Relaxed structures from a DFT study of the reaction P-O + CH3OH → P-OCH3 + H-O of one molecule with one P-O bond in phosphosilicate glass with one P to eight Si (modelled as Si32P4O74)

They can include metastable forms, forms that only their symmetry keeps from distorting, and reference structures, such as a clean host or a free molecule. Many lattices were held, and may come from another functional. Learned potentials proposed many of the starting structures, and made any amorphous part.

A cell of the film with the gas or its products, at a minimum along the reaction's path (1 C, 4 H, 75 O, 4 P and 32 Si atoms), relaxed in r2SCAN+rVV10:
116
Lattice="12.0731 -0.0934 -0.0073 -0.094 11.4388 0.0469 -0.0072 0.0464 11.8446" pbc="T T T"
O 0.341 0.664 0.048
O 3.411 7.368 0.125
O 3.001 0.996 0.233
O 5.564 1.613 0.345
Si 4.043 5.909 0.307
O 9.897 10.999 0.345
Si 7.141 1.335 0.424
Si 8.55 10.123 0.425
O 1.329 3.036 0.458
O 7.298 11.156 0.523
O 10.017 2.701 0.643
O 7.549 4.761 0.563
Si 1.541 1.455 0.727
P 6.926 6.045 0.844
Si 1.423 4.569 0.877
O 3.953 9.836 0.854
O 2.972 4.989 1.082
O 5.404 5.987 1.22
O 7.734 2.086 1.752
O 8.593 9.219 1.774
Si 9.273 2.531 2.074
O 7.586 6.785 2.069
O 6.04 8.84 2.072
O 1.391 1.141 2.296
O 0.647 4.745 2.309
Si 4.624 9.558 2.275
O 0.745 7.309 2.483
Si 7.485 8.351 2.563
O 9.474 3.895 2.936
O 9.869 1.326 2.971
O 4.824 10.976 3.064
P 0.519 6.049 3.173
O 3.702 8.582 3.203
H 6.738 3.363 3.265
Si 1.048 0.187 3.528
O 1.792 10.267 3.53
O 11.496 11.047 3.727
O 11.161 5.8 3.794
H 7.279 1.325 3.921
Si 10.224 0.308 4.167
O 6.663 3.292 4.228
Si 10.265 4.491 4.211
O 7.658 8.498 4.164
O 1.543 5.748 4.337
Si 2.741 9.261 4.329
O 8.96 10.693 4.546
C 7.381 2.144 4.635
Si 4.913 11.072 4.684
O 1.495 1.105 4.783
H 8.45 2.367 4.76
O 11.31 3.41 4.832
O 4.67 1.168 5.092
O 6.384 10.632 5.139
O 1.912 8.202 5.224
Si 7.772 9.796 5.158
O 3.747 10.122 5.296
O 9.242 4.918 5.394
Si 2.283 6.647 5.475
O 3.914 6.59 5.459
O 10.503 1.053 5.581
H 7.03 1.813 5.609
Si 11.123 2.437 6.126
Si 1.606 1.265 6.359
O 4.982 3.269 6.373
P 4.56 1.784 6.53
O 5.995 5.628 6.727
Si 4.916 6.814 6.727
O 7.988 9.387 6.723
O 3.028 1.905 6.789
O 5.747 8.182 6.767
O 0.449 2.244 6.886
Si 9.012 4.308 6.886
O 1.766 6.055 6.892
O 1.398 11.181 7.01
O 7.574 3.609 7.064
O 10.121 3.155 7.157
Si 6.074 4.117 7.26
O 5.314 1.072 7.556
Si 6.82 8.899 7.759
O 9.178 5.458 8.001
O 3.981 6.805 8.057
O 3.445 10.427 8.149
Si 2.616 5.954 8.275
P 1.956 10.797 8.42
O 6.064 10.092 8.543
O 3.055 4.44 8.647
O 1.227 9.444 8.747
O 5.666 4.036 8.817
O 7.391 7.907 8.915
Si 4.663 10.395 9.268
O 1.869 0.407 9.379
O 11.391 5.52 9.415
Si 9.785 5.368 9.498
O 1.79 6.567 9.495
Si 4.291 4.1 9.661
O 9.483 3.923 10.133
O 4.774 0.223 10.193
O 4.252 9.123 10.204
O 10.449 1.408 10.286
Si 0.408 6.392 10.306
O 9.182 6.619 10.336
Si 0.56 9.325 10.269
O 11.455 10.323 10.268
O 3.97 2.724 10.381
Si 8.006 7.722 10.401
O 11.944 7.803 10.53
O 4.428 5.302 10.736
Si 9.473 2.545 10.949
O 7.958 1.963 10.995
O 8.439 9.168 10.985
Si 11.104 0.161 11.102
Si 4.299 1.382 11.2
O 1.807 9.452 11.293
O 6.913 7.127 11.49
Si 3.333 8.96 11.524
O 0.685 5.566 11.653

A cell of the film with the gas or its products, at a minimum along the reaction's path (1 C, 4 H, 75 O, 4 P and 32 Si atoms), relaxed in r2SCAN+rVV10:
116
Lattice="12.0731 -0.0934 -0.0073 -0.094 11.4388 0.0469 -0.0072 0.0464 11.8446" pbc="T T T"
O 3.523 7.414 0.21
O 5.563 1.264 0.429
Si 8.712 10.004 0.419
O 10.092 10.834 0.373
Si 7.156 1.187 0.508
O 1.585 3.113 0.55
O 7.597 4.62 0.513
Si 4.068 5.927 0.485
O 7.482 11.049 0.525
Si 1.673 1.49 0.597
O 9.938 2.583 0.744
O 4.075 9.852 0.739
P 7.024 5.923 0.81
Si 1.553 4.641 1.024
O 5.518 5.911 1.25
O 3.032 5.151 1.461
O 8.705 9.081 1.752
O 7.66 1.935 1.871
O 6.121 8.551 1.869
O 7.749 6.627 2.029
O 1.659 0.949 2.108
Si 4.755 9.358 2.101
Si 9.181 2.432 2.179
O 0.605 4.729 2.362
Si 7.57 8.2 2.482
O 0.67 7.291 2.654
O 5.164 10.697 2.892
O 9.371 3.812 3.023
O 3.737 8.46 3.014
O 9.788 1.265 3.116
H 5.514 3.037 3.315
P 0.471 5.997 3.285
Si 1.197 0.141 3.4
O 11.625 11.049 3.506
O 1.968 10.253 3.64
O 11.113 5.699 3.896
H 4.04 3.851 3.953
Si 10.375 0.184 4.146
C 5.112 3.689 4.093
H 5.633 4.643 4.111
O 7.659 8.422 4.083
Si 10.229 4.368 4.271
Si 2.922 9.134 4.259
O 1.52 5.663 4.426
O 4.607 0.933 4.538
O 9.242 10.442 4.523
Si 5.162 10.866 4.488
O 1.493 1.197 4.586
O 11.309 3.284 4.808
O 6.658 10.698 5.031
Si 7.938 9.696 5.084
O 2.094 8.111 5.193
O 4.095 9.847 5.16
O 5.36 3.091 5.4
O 9.229 4.73 5.497
O 4.008 6.411 5.45
Si 2.373 6.548 5.505
O 10.72 0.868 5.583
P 4.706 1.757 5.847
Si 1.796 1.337 6.138
Si 11.251 2.301 6.104
O 3.241 2.082 6.29
O 8.114 9.262 6.646
Si 5.018 6.661 6.72
O 5.955 7.963 6.679
O 0.64 2.237 6.796
O 5.977 5.37 6.788
O 1.722 11.236 6.769
O 5.46 0.981 6.853
O 1.88 6.001 6.947
Si 9.192 4.179 7.026
O 10.248 2.96 7.177
O 7.753 3.607 7.46
Si 6.955 8.763 7.682
H 5.45 2.07 7.919
Si 6.338 4.228 7.872
O 9.542 5.378 8.043
O 4.074 6.869 8.025
O 5.26 3.038 8.095
O 3.586 10.348 8.061
P 2.121 10.845 8.237
Si 2.764 5.952 8.322
O 6.17 9.99 8.394
O 1.288 9.549 8.574
O 3.297 4.484 8.705
O 7.524 7.828 8.887
O 2.04 0.512 9.131
Si 4.798 10.302 9.172
O 6.029 4.85 9.35
O 1.918 6.597 9.513
Si 9.964 5.284 9.604
O 11.569 5.393 9.66
Si 4.544 4.187 9.755
O 4.924 0.229 9.971
O 4.422 9.059 10.146
Si 0.68 9.367 10.12
O 9.529 3.86 10.212
O 11.617 10.4 10.205
O 10.321 1.324 10.329
Si 0.579 6.423 10.387
O 9.311 6.556 10.357
Si 8.109 7.63 10.386
O -0.008 7.938 10.433
O 4.417 2.773 10.482
O 4.154 5.234 10.943
Si 9.409 2.487 11.037
O 8.553 9.077 10.964
Si 11.162 0.161 11.089
Si 4.446 1.307 11.095
O 7.875 1.955 11.083
O 1.96 9.464 11.111
Si 3.455 8.942 11.438
O 7.018 7.016 11.466
O 3.01 1.013 11.747
O 0.345 0.938 11.786
O 0.937 5.709 11.783

A cell of the film with the gas or its products, at a minimum along the reaction's path (1 C, 4 H, 75 O, 4 P and 32 Si atoms), relaxed in r2SCAN+rVV10:
116
Lattice="12.0731 -0.0934 -0.0073 -0.094 11.4388 0.0469 -0.0072 0.0464 11.8446" pbc="T T T"
Si 4.035 5.993 0.039
O 0.337 0.692 0.054
O 5.518 1.74 0.124
O 1.255 3.144 0.201
O 9.857 11.086 0.224
Si 7.084 1.479 0.325
O 7.551 4.899 0.344
Si 8.488 10.246 0.269
O 7.258 11.299 0.411
Si 1.563 1.588 0.539
Si 1.376 4.686 0.606
O 3.989 9.926 0.591
O 9.921 2.812 0.728
P 6.895 6.155 0.669
O 2.938 5.072 0.774
O 5.363 6.051 1
O 8.532 9.29 1.575
O 7.55 2.235 1.691
O 7.524 6.864 1.927
O 5.986 8.892 1.938
Si 4.595 9.669 2.045
O 1.593 1.36 2.13
Si 9.05 2.703 2.104
O 0.627 4.891 2.051
O 0.668 7.46 2.206
Si 7.449 8.438 2.412
O 4.833 11.098 2.799
O 9.255 4.097 2.923
P 0.475 6.2 2.905
O 3.59 8.767 2.958
O 9.529 1.546 3.117
O 11.564 0.013 3.335
Si 1.062 0.452 3.333
O 11.127 5.934 3.542
O 1.706 10.473 3.454
O 7.677 8.624 3.994
Si 10.217 0.484 4.097
Si 10.215 4.684 4.079
O 1.514 5.932 4.065
Si 2.718 9.456 4.147
Si 4.988 11.198 4.41
O 9.147 10.691 4.477
O 1.489 1.365 4.596
O 11.261 3.571 4.642
O 4.767 1.315 4.786
O 6.465 10.781 4.855
O 1.931 8.366 5.046
Si 7.841 9.92 5.009
O 3.805 10.285 5.06
O 3.896 6.697 5.202
Si 2.265 6.791 5.223
O 9.318 5.192 5.333
O 10.674 1.17 5.497
Si 11.175 2.625 5.969
O 5.046 3.432 5.986
Si 1.642 1.503 6.165
P 4.638 1.948 6.204
O 6.011 5.774 6.45
O 3.124 2.046 6.534
Si 4.889 6.927 6.476
O 7.972 9.374 6.539
O 1.744 6.154 6.622
O 5.675 8.312 6.559
O 8.075 0.699 6.683
O 0.543 2.544 6.707
O 7.575 3.705 6.694
Si 9.013 4.441 6.743
O 1.379 11.425 6.817
H 7.142 0.915 6.875
O 10.162 3.332 7.002
Si 6.097 4.255 6.954
O 5.421 1.276 7.245
Si 6.774 8.98 7.557
H 9.791 0.374 7.747
O 3.956 6.875 7.805
C 8.758 0.682 7.929
O 3.413 10.622 7.931
O 8.994 5.469 7.978
Si 2.579 6.043 8.012
P 1.929 11.008 8.221
O 6.026 10.221 8.282
H 8.761 1.676 8.386
O 3.029 4.535 8.395
O 5.652 4.143 8.495
O 1.183 9.662 8.534
H 8.301 -0.021 8.641
O 7.293 8.012 8.761
Si 4.637 10.507 9.035
O 1.86 0.607 9.195
O 11.31 5.703 9.174
O 1.744 6.668 9.221
Si 4.295 4.212 9.379
Si 9.724 5.495 9.421
O 4.226 9.219 9.939
O 4.789 0.333 9.956
Si 0.367 6.537 10.048
O 3.999 2.832 10.094
Si 0.546 9.492 10.066
O 11.453 10.501 10.135
O 9.557 4.098 10.194
O 9.14 6.792 10.2
Si 7.94 7.872 10.241
O 10.505 1.613 10.333
O 11.942 7.958 10.283
O 4.452 5.407 10.462
O 8.349 9.341 10.79
Si 4.294 1.503 10.944
O 7.974 2.118 10.946
Si 9.485 2.711 10.998
Si 11.101 0.282 11.052
O 1.815 9.573 11.067
Si 3.334 9.055 11.278
O 0.637 5.69 11.388
O 6.868 7.281 11.351
O 3.401 7.505 11.708
O 2.971 1.174 11.79

A cell of the film with the gas or its products, at a minimum along the reaction's path (1 C, 4 H, 75 O, 4 P and 32 Si atoms), relaxed in r2SCAN+rVV10:
116
Lattice="12.0731 -0.0934 -0.0073 -0.094 11.4388 0.0469 -0.0072 0.0464 11.8446" pbc="T T T"
O 0.365 0.788 0.15
O 3.534 7.386 0.097
O 3.043 1.072 0.188
O 5.595 1.724 0.189
Si 7.164 1.416 0.324
Si 4.131 5.918 0.319
Si 8.567 10.211 0.335
O 9.913 11.093 0.293
O 1.431 3.165 0.411
O 7.677 4.809 0.397
O 7.304 11.23 0.412
O 10.027 2.826 0.619
Si 1.618 1.585 0.733
P 7.043 6.074 0.731
O 4.135 9.846 0.733
Si 1.537 4.67 0.933
O 3.084 5.064 1.2
O 5.537 5.987 1.155
O 7.731 2.121 1.685
O 8.597 9.293 1.673
O 7.731 6.802 1.947
Si 9.252 2.594 2.026
O 6.081 8.772 2.146
Si 4.681 9.549 2.199
O 1.535 1.372 2.325
O 0.725 4.798 2.349
O 0.765 7.37 2.472
Si 7.585 8.345 2.495
O 9.861 1.38 2.91
O 9.402 3.936 2.941
O 4.877 10.985 2.957
O 3.652 8.637 3.078
P 0.517 6.121 3.172
O 1.891 10.462 3.471
Si 1.185 0.403 3.55
O 11.123 5.861 3.697
O 11.628 11.261 3.71
H 7.49 1.343 3.95
Si 10.287 0.385 4.106
O 7.883 8.43 4.084
Si 10.251 4.558 4.165
Si 2.753 9.359 4.232
O 1.453 5.864 4.416
H 6.988 2.971 4.469
O 9.101 10.675 4.459
Si 5.028 11.009 4.569
C 7.594 2.099 4.727
O 1.657 1.26 4.832
H 8.627 2.397 4.835
O 11.298 3.479 4.783
O 6.497 10.496 4.935
O 4.96 1.104 5.069
O 1.848 8.367 5.133
Si 7.927 9.749 5.055
O 3.84 10.116 5.206
O 9.259 5.028 5.364
O 3.836 6.776 5.438
O 10.448 1.142 5.53
Si 2.206 6.831 5.487
O 7.217 1.533 5.999
Si 11.116 2.5 6.082
O 5.4 3.218 6.212
P 5.697 1.691 6.318
Si 1.684 1.404 6.429
O 5.916 5.719 6.563
O 8.076 9.394 6.642
Si 4.885 6.942 6.669
O 5.786 8.262 6.709
O 0.405 2.283 6.859
Si 9.143 4.498 6.899
O 1.724 6.313 6.944
O 2.963 2.128 7.027
O 1.456 11.27 7
O 10.134 3.244 7.112
O 7.68 3.952 7.231
Si 6.129 4.288 7.228
H 3.668 1.675 7.533
O 5.337 1.12 7.616
Si 6.896 8.944 7.683
O 9.496 5.656 7.953
O 4.021 6.897 8.04
O 3.504 10.437 8.09
Si 2.612 6.132 8.295
P 2.02 10.839 8.384
O 6.147 10.142 8.471
O 5.557 4.172 8.711
O 2.95 4.592 8.655
O 1.26 9.505 8.72
O 7.466 7.941 8.831
Si 4.73 10.396 9.2
O 1.988 0.419 9.386
Si 9.939 5.479 9.502
Si 4.204 4.141 9.59
O 11.545 5.584 9.55
O 1.878 6.781 9.558
O 9.549 4.021 10.06
O 4.356 9.089 10.102
O 4.8 0.2 10.156
O 3.942 2.69 10.178
O 10.549 1.53 10.291
O 9.279 6.722 10.307
Si 8.077 7.797 10.326
Si 0.65 9.425 10.271
O 11.581 10.458 10.299
Si 0.522 6.542 10.402
O 11.989 7.932 10.587
O 4.402 5.237 10.761
O 8.026 2.048 10.925
Si 9.531 2.657 10.909
O 8.476 9.26 10.889
Si 11.175 0.278 11.125
Si 4.311 1.414 11.09
O 1.942 9.491 11.247
O 6.977 7.187 11.402
Si 3.459 8.961 11.442
O 0.858 5.745 11.747

A cell of the film after the reaction (1 C, 4 H, 75 O, 4 P and 32 Si atoms), relaxed in r2SCAN+rVV10:
116
Lattice="12.0731 -0.0934 -0.0073 -0.094 11.4388 0.0469 -0.0072 0.0464 11.8446" pbc="T T T"
O 2.986 1.036 0.094
O 5.517 1.701 0.063
O 0.31 0.83 0.243
Si 4.173 5.836 0.247
Si 7.077 1.417 0.281
O 7.736 4.769 0.289
Si 8.515 10.205 0.299
O 9.876 11.063 0.304
O 1.425 3.203 0.373
O 7.26 11.235 0.357
Si 1.617 1.622 0.708
O 9.906 2.777 0.733
P 7.082 6.013 0.658
O 4.235 9.751 0.655
Si 1.579 4.693 0.939
O 5.583 5.888 1.076
O 3.146 5.017 1.182
O 8.514 9.265 1.617
O 7.544 2.131 1.671
O 7.777 6.72 1.878
Si 9.044 2.574 2.107
Si 4.719 9.487 2.15
O 6.055 8.597 2.221
O 1.638 1.454 2.305
O 0.767 4.841 2.353
O 0.626 7.417 2.445
Si 7.601 8.244 2.464
O 5.01 10.941 2.837
O 9.202 3.922 3.012
O 3.596 8.711 3.041
O 9.537 1.354 3.051
P 0.427 6.159 3.145
Si 1.179 0.52 3.521
O 1.831 10.543 3.501
O 11.683 0.052 3.56
O 11.022 5.818 3.6
O 8.034 8.287 4.024
Si 10.23 0.408 4.151
Si 10.145 4.553 4.157
Si 2.771 9.478 4.219
O 1.314 5.984 4.436
Si 5.211 10.971 4.441
O 9.243 10.542 4.533
O 11.217 3.473 4.733
O 1.653 1.368 4.8
O 6.594 10.276 4.813
O 5.456 1.067 4.913
Si 8.037 9.594 5.011
O 3.916 10.26 5.11
O 1.902 8.482 5.155
O 9.24 5.079 5.404
O 3.777 6.752 5.378
Si 2.155 6.917 5.47
O 10.427 1.146 5.584
Si 11.105 2.528 6.063
O 5.841 3.085 6.071
P 5.977 1.558 6.291
O 7.49 1.177 6.359
Si 1.714 1.51 6.394
O 5.859 5.611 6.415
Si 4.859 6.851 6.584
O 5.792 8.15 6.637
O 8.105 9.25 6.609
O 0.418 2.367 6.825
O 3.006 2.239 6.947
Si 9.2 4.579 6.949
O 1.682 6.415 6.937
O 1.477 11.365 6.956
O 10.158 3.293 7.114
Si 6.19 4.246 7.164
H 3.801 1.742 7.275
O 7.75 4.111 7.44
H 8.816 0.099 7.503
O 5.222 1.084 7.466
Si 6.883 8.843 7.617
C 8.142 0.939 7.656
H 8.7 1.83 7.922
O 9.658 5.71 7.987
O 4.037 6.809 7.981
O 3.46 10.374 8.031
Si 2.577 6.159 8.27
O 6.114 10.077 8.341
P 2.006 10.876 8.332
H 7.389 0.709 8.406
O 5.409 4.065 8.537
O 2.816 4.605 8.646
O 1.187 9.574 8.666
O 7.446 7.884 8.805
Si 4.709 10.33 9.107
O 2.021 0.44 9.352
Si 4.107 4.083 9.488
O 1.905 6.86 9.542
Si 10.005 5.494 9.557
O 11.607 5.577 9.653
O 4.398 9.015 10.016
O 4.782 0.143 10.057
O 3.849 2.627 10.058
O 9.589 4.04 10.123
O 9.312 6.75 10.317
Si 8.078 7.788 10.296
Si 0.674 9.467 10.252
O 11.621 10.511 10.349
O 10.515 1.554 10.368
Si 0.579 6.598 10.434
O -0.065 8.071 10.593
O 4.403 5.14 10.686
O 8.432 9.275 10.832
O 7.984 2.073 10.917
Si 4.24 1.362 10.97
Si 9.492 2.682 10.99
Si 11.15 0.296 11.186
O 2.016 9.47 11.17
O 6.986 7.159 11.363
Si 3.518 8.891 11.367
O 0.964 5.834 11.783
O 3.584 7.362 11.868

A cell of the film with the gas or its products, at a minimum along the reaction's path (1 C, 4 H, 75 O, 4 P and 32 Si atoms), relaxed in r2SCAN+rVV10:
116
Lattice="12.1253 0.0608 -0.2685 0.059 11.2453 0.1404 -0.2671 0.1407 11.6367" pbc="T T T"
O 11.296 3.58 0.077
Si 10.954 7.126 0.107
Si 9.009 9.587 0.349
O 3.161 10.626 0.266
Si 6.334 7.935 0.363
O 4.95 8.76 0.437
O 7.155 2.078 0.58
O 5.562 0.045 0.671
O 7.573 8.926 0.675
Si 3.499 3.122 0.847
Si 4.479 10.172 1.058
O 0.864 0.226 1.278
O 6.226 6.72 1.413
O 10.851 6.588 1.648
O 2.67 2.065 1.728
O 9.565 10.305 1.665
H 11.923 8.822 1.83
O 4.298 4.063 1.889
H 2.003 7.824 1.927
O 1.884 8.794 1.989
Si 7.58 2.296 2.139
Si 1.498 1.195 2.399
O 8.473 3.638 2.366
O 1.613 6.179 2.523
C 0.679 8.968 2.713
O 4.39 10.04 2.657
O 8.479 1.112 2.753
O 0.269 2.045 2.996
O 6.202 2.561 2.984
Si 5.918 6.726 3.001
H 0.582 10.002 3.009
P 10.465 6.833 3.135
Si 9.129 10.858 3.117
Si 5.193 3.813 3.201
O 4.518 7.482 3.395
O 5.971 5.2 3.507
O 9.394 5.781 3.481
O 10.082 8.178 3.507
O 2.179 0.391 3.611
H 0.66 8.363 3.621
Si 9.16 4.181 3.716
O 7.12 7.528 3.709
P 1.1 5.771 3.818
O 7.889 10.071 3.76
O 11.757 6.315 3.919
Si 4.34 9.03 3.914
O 10.611 3.549 3.975
O 1.055 4.253 4.047
O 10.425 10.824 4.08
Si 0.005 3.006 4.239
O 4.262 3.537 4.498
Si 7.18 8.896 4.569
O 3.001 9.325 4.774
O 5.635 9.327 4.866
O 8.237 3.95 5.017
O 1.939 6.351 5.026
Si 2.214 10.719 5.07
O 0.691 10.429 5.507
Si 11.215 10.57 5.464
O 0.382 2.312 5.636
O 7.99 8.579 5.914
O 2.942 0.265 6.09
Si 4.45 3.866 6.069
O 10.77 0.621 6.218
O 5.977 4.248 6.404
Si 7.583 4.436 6.422
O 10.839 9.27 6.355
O 3.544 5.178 6.487
P 2.091 5.757 6.511
O 7.992 5.981 6.634
Si 11.658 1.887 6.656
O 3.918 2.607 6.89
O 1.014 4.853 6.881
Si 8.021 7.518 7.121
Si 3.764 1.035 7.221
O 10.648 3.024 7.182
O 5.222 0.398 7.439
O 2.206 7.059 7.359
O 8.134 3.522 7.646
Si 10.498 8.968 7.909
O 6.718 7.797 7.998
O 9.356 7.825 7.973
O 0.514 1.35 8.094
Si 9.513 3.032 8.328
O 7.642 11.171 8.424
O 3.005 0.911 8.645
O 4.292 7.613 8.747
O 10.09 10.335 8.659
O 11.747 8.401 8.754
Si 2.779 7.176 8.912
Si 6.108 11.255 8.907
O 9.405 1.611 9.083
Si 1.685 1.7 9.133
O 1.95 3.282 9.157
Si 5.722 8.193 9.167
Si 8.994 11.31 9.292
O 9.956 4.141 9.422
O 5.643 9.792 9.429
O 2.596 5.735 9.581
O 2.03 8.262 9.82
O 5.913 1.133 9.936
Si 1.713 4.519 10.144
O 0.125 4.934 10.146
Si 0.534 8.569 10.332
O 6.228 7.465 10.519
O 1.286 1.254 10.612
P 10.886 4.61 10.571
O 8.67 10.833 10.807
O 10.206 5.998 10.857
O 0.479 10.067 10.902
Si 5.601 1.528 11.478
O 4.309 2.516 11.519
O 0.056 7.569 11.528
O 9.727 8.524 11.508
O 2.228 4.174 11.624
Si 1.356 11.174 11.676

A cell of the film with the gas or its products, at a minimum along the reaction's path (1 C, 4 H, 75 O, 4 P and 32 Si atoms), relaxed in r2SCAN+rVV10:
116
Lattice="12.1253 0.0608 -0.2685 0.059 11.2453 0.1404 -0.2671 0.1407 11.6367" pbc="T T T"
Si 10.684 7.272 -0.057
O 10.83 3.63 0.048
Si 8.941 9.817 0.325
O 2.118 3.694 0.441
Si 6.399 8.115 0.382
O 4.92 8.775 0.37
H 2.154 7.457 0.549
O 7.019 2.078 0.604
O 5.347 0.081 0.744
O 7.467 9.279 0.741
Si 4.294 10.163 0.914
Si 3.404 2.953 1.049
O 0.91 0.026 1.233
O 6.392 6.905 1.441
O 10.674 6.831 1.504
C 2.045 7.381 1.619
O 9.652 10.423 1.631
O 2.81 1.736 1.921
O 4.219 4.023 1.939
O 1.258 6.171 1.862
H 1.512 8.254 2.015
Si 7.531 2.384 2.126
H 3.011 7.267 2.095
O 8.365 3.777 2.287
Si 1.453 0.993 2.415
O 3.88 9.934 2.454
O 8.5 1.23 2.699
O 0.226 1.953 2.812
O 6.187 2.63 3.035
Si 6.033 6.83 3.017
P 10.507 6.982 3.041
Si 9.244 11.014 3.085
Si 5.177 3.891 3.227
O 0.917 4.282 3.42
O 5.989 5.281 3.431
P 1.148 5.796 3.377
O 9.471 5.898 3.425
O 4.639 7.589 3.38
O 10.186 8.31 3.524
Si 9.139 4.305 3.604
O 11.895 6.475 3.619
O 1.921 0.221 3.722
O 10.553 3.564 3.736
O 7.19 7.636 3.795
Si 4.314 9.133 3.792
O 8.09 10.165 3.791
Si -0.043 3.057 3.943
O 2.296 6.291 4.128
O 10.539 11.073 4.057
O 4.22 3.67 4.498
Si 7.182 9.091 4.516
O 5.668 9.695 4.471
O 3.09 9.319 4.827
O 8.244 4.101 4.934
Si 2.127 10.582 5.179
O 0.367 2.502 5.399
H 2.265 7.417 5.419
Si 11.242 10.599 5.444
O 0.653 10.047 5.543
O 7.657 8.83 6.021
Si 4.39 3.964 6.073
O 2.729 0.247 6.202
O 11.169 0.639 6.28
O 5.948 4.305 6.34
Si 7.538 4.592 6.316
O 0.996 5.015 6.349
O 10.48 9.429 6.258
O 2.187 7.352 6.397
Si 11.742 2.126 6.497
O 7.883 6.163 6.464
O 3.539 5.249 6.592
O 3.845 2.644 6.803
P 2.093 5.854 6.82
O 10.489 3.068 6.884
Si 7.79 7.642 7.098
Si 3.624 1.108 7.23
O 5.061 0.424 7.455
O 8.115 3.761 7.585
Si 10.268 9.11 7.824
O 0.588 2.037 8.034
O 6.444 7.683 7.968
O 9.104 7.993 7.978
Si 9.498 3.166 8.153
O 2.027 6.082 8.36
O 11.612 8.537 8.52
O 7.493 11.25 8.467
O 9.945 10.461 8.643
O 2.916 1.145 8.687
O 9.303 1.765 8.932
Si 5.948 11.261 8.915
Si 8.82 0.234 9.123
Si 1.681 2.044 9.199
O 10.13 4.24 9.199
O 4.2 7.424 9.176
Si 5.625 8.161 9.245
O 5.475 9.773 9.354
O 2.073 3.58 9.504
Si 2.72 6.97 9.523
O 1.86 8.282 9.855
O 5.735 1.088 9.99
Si 0.333 8.697 10.136
O 0.069 5.025 10.494
O 1.15 1.394 10.579
P 10.709 4.688 10.567
O 6.426 7.648 10.558
Si 1.635 4.593 10.687
O 2.593 5.904 10.739
O 9.988 6.083 10.746
O 0.324 10.216 10.665
O 8.634 11.106 10.825
O 11.873 7.84 11.07
O 9.432 8.652 11.354
Si 5.455 1.535 11.52
Si 1.253 11.23 11.502
O 4.166 2.529 11.556
O 2.768 10.667 11.617

A cell of the film after the reaction (1 C, 4 H, 75 O, 4 P and 32 Si atoms), relaxed in r2SCAN+rVV10:
116
Lattice="12.1253 0.0608 -0.2685 0.059 11.2453 0.1404 -0.2671 0.1407 11.6367" pbc="T T T"
O 4.44 2.323 -0.054
Si 5.637 1.222 -0.045
Si 10.637 7.426 -0.037
O 11.004 3.72 0.163
O 2.206 3.745 0.251
H 2.056 6.936 0.278
Si 8.806 9.8 0.252
Si 6.306 7.973 0.439
O 4.843 8.674 0.387
O 6.966 1.882 0.626
O 7.369 9.174 0.646
Si 3.367 2.932 1.002
Si 4.203 10.03 0.991
O 5.281 11.228 1.048
O 0.814 0.081 1.137
C 2.125 6.889 1.35
O 6.33 6.882 1.606
O 10.513 7.274 1.567
O 9.471 10.28 1.638
H 3.048 6.398 1.656
O 2.708 1.732 1.845
O 0.976 6.09 1.784
H 2.059 7.886 1.787
O 4.1 3.955 2.019
Si 7.427 2.222 2.152
O 8.309 3.579 2.238
Si 1.372 0.981 2.367
O 3.729 9.761 2.501
O 8.353 1.065 2.774
O 0.211 1.996 2.812
O 6.083 2.528 3.038
O 9.203 5.824 3.084
P 10.242 6.971 3.058
Si 9.09 10.846 3.111
Si 5.91 6.737 3.152
Si 5.087 3.79 3.288
P 0.902 5.857 3.329
Si 9.095 4.234 3.478
O 0.982 4.332 3.536
O 5.912 5.168 3.473
O 11.562 6.243 3.523
O 4.481 7.461 3.453
O 1.826 0.145 3.646
O 10.573 3.646 3.643
Si -0.033 3.096 3.948
O 9.922 8.127 3.865
Si 4.141 9.002 3.871
O 7.954 10.019 3.88
O 1.859 6.737 3.99
O 7.021 7.512 4.013
O 10.451 10.908 3.982
O 5.498 9.594 4.537
O 4.21 3.58 4.628
Si 7.013 9 4.654
O 8.32 4.028 4.88
H 2.911 6.574 4.928
O 2.918 9.257 4.897
Si 2.045 10.601 5.171
O 0.311 2.487 5.4
Si 11.094 10.654 5.445
O 3.476 6.303 5.738
O 0.555 10.253 5.677
O 2.78 0.27 6.111
O 10.789 0.787 6.125
Si 4.675 3.608 6.182
O 1.308 4.925 6.168
O 7.437 8.784 6.192
O 6.1 4.335 6.304
Si 7.691 4.573 6.272
O 10.389 9.484 6.299
O 8.092 6.136 6.367
Si 11.682 2.078 6.484
O 4.734 2.069 6.633
P 2.56 5.472 6.676
O 10.707 3.206 7.094
Si 7.808 7.523 7.136
Si 3.811 0.87 7.191
O 3.592 4.366 7.162
O 8.244 3.766 7.565
O 0.577 1.586 7.918
O 2.269 6.418 7.883
Si 10.194 9.148 7.859
O 4.895 10.989 7.853
O 9.082 7.986 8.012
O 6.558 7.225 8.107
O 7.372 0.294 8.311
Si 9.593 3.235 8.258
O 3.056 1.418 8.507
O 11.549 8.57 8.52
O 9.83 10.491 8.67
O 9.395 1.818 9.008
Si 1.656 1.984 9.035
Si 6.005 11.031 9.017
Si 8.766 0.333 9.139
O 4.226 7.655 9.133
O 1.686 3.582 9.252
Si 2.774 7.032 9.282
Si 5.794 7.92 9.322
O 10.079 4.323 9.365
O 6.14 9.493 9.485
O 1.795 8.201 9.78
O 5.574 0.792 10.097
Si 0.312 8.719 10.104
O 2.671 5.792 10.316
O 1.322 1.364 10.489
Si 1.598 4.596 10.496
O 0.073 5.202 10.51
O 0.349 10.264 10.545
P 10.756 4.79 10.681
O 6.29 7.277 10.72
O 8.505 11.168 10.829
O 9.992 6.144 10.92
O 11.839 7.976 11.115
O 9.357 8.731 11.17
Si 1.258 11.23 11.452
O 2.715 10.562 11.658
